First-principles data

Compound	Space group	Method	Density of states N(E) averaged over approximately EF ± 0.2 eV [states/eV per atom]
intermetallic Hf2Pt3	I4/mmm, no. 139	r2SCAN	0.428